| Compound | Space group | System | Method | Remark | Result |
|---|---|---|---|---|---|
| KNa4CuO2Se | P4/mmm | -1.5% uniaxial strain along [001] | r2SCAN | - | E(ε) − E(0) 1.350 meV/atom; applied uniaxial stress (σ > 0 for tension) -1.429 GPa |
| B4P3Sb | P3m1 | +1% uniaxial strain along [1-100], other dimensions held | PBEsol | - | E(ε) − E(0) 1.201 meV/atom; applied uniaxial stress (σ > 0 for tension) 3.090 GPa |
| B4PAsSb2 | Amm2 | -1.5% biaxial strain in the (010) plane | PBEsol | - | E(ε) − E(0) 6.931 meV/atom; average in-plane stress (tensile positive) -4.941 GPa |
| In4N2PSb | P3m1 | -2% biaxial strain in the (0001) plane | PBEsol | doubtful | E(ε) − E(0) 6.094 meV/atom |
| InP | - | +2.4% uniaxial strain along [110] | r2SCAN | - | E(ε) − E(0) 4.118 meV/atom; applied uniaxial stress (σ > 0 for tension) 2.119 GPa |
| BaZnBO3F | P-6 | +1% biaxial strain in the (11-20) plane | PET-MAD-S 1.6 (machine-learned potential) | - | E(ε) − E(0) 1.083 meV/atom; average in-plane stress (tensile positive) 1.288 GPa |
| InB3N4 | Cm | +0.5% biaxial strain in the (001) plane | r2SCAN | - | E(ε) − E(0) 0.631 meV/atom; average in-plane stress (tensile positive) 2.678 GPa |
| MgCN2 | P6_3/mmc | -2.4% uniaxial strain along [1-100] | r2SCAN | - | E(ε) − E(0) 3.107 meV/atom; applied uniaxial stress (σ > 0 for tension) -3.525 GPa |
| CaMg2Bi2 | P-3m1 | +0.75% biaxial strain in the (0001) plane | LDA | - | E(ε) − E(0) 0.974 meV/atom; average in-plane stress (tensile positive) 0.710 GPa |
| Pd4Ni | I4/mmm | -1% uniaxial strain along [110] | MACE-MPA-0 (machine-learned potential) | - | E(ε) − E(0) 0.410 meV/atom; applied uniaxial stress (σ > 0 for tension) -0.889 GPa |
| zinc-blende ZnSe | F-43m | -1% biaxial strain in the (110) plane | PBEsol | - | E(ε) − E(0) 1.960 meV/atom; average in-plane stress (tensile positive) -1.230 GPa |
| hexagonal FeGe | - | -3% biaxial strain in the (10-10) plane | HISS | doubtful | E(ε) − E(0) 21.45 meV/atom; average in-plane stress (tensile positive) -7.888 GPa |